Calculated properties

ScAu in Pmma by DFT-PBEsol → density of states within about 0.4 eV of the Fermi energy 0.822 states/eV per atom
Zr2CN in P4/mmm, superlattice, 1/1 stacking by vdW-DF3-opt2 → density of states within about 0.4 eV of the Fermi energy 0.259 states/eV per atom, VRH shear modulus G 178.7 GPa, Hill-averaged Young's modulus 431.7 GPa, isotropic Poisson ratio (VRH) 0.208, longitudinal wave speed cL in a polycrystal 8.342 km s⁻¹, speed of sound (shear waves, polycrystal) 5.066 km s⁻¹
CuRuAl2 in P4/mmm, 1 + 1 superlattice by MN15-L → density of states within about 0.4 eV of the Fermi energy 0.270 states/eV per atom
CrWB8 in P2/m, superlattice, 1/1 stacking by DFT-HSE06 → density of states within about 0.4 eV of the Fermi energy 0.085 states/eV per atom